Computed values

orthorhombic Na$_{3}$Li$_{3}$H$_{4}$At$_{2}$ (space group C222); DFT-r2SCAN; density 3.999 g/cm³; mean distance to the nearest neighbour 2.276 Å; lattice constant a 6.218 Å; lattice constant b 11.01 Å; lattice constant c 6.233 Å; mean distance from Na to its 2 nearest neighbours 2.392 Å
tetragonal Ta$_{10}$CoRh (space group I4/mmm); DFT-PBEsol; longitudinal speed of sound in a polycrystal 4.253 km/s; transverse speed of sound in a polycrystal 1.862 km/s; elastic Debye temperature 245.1 K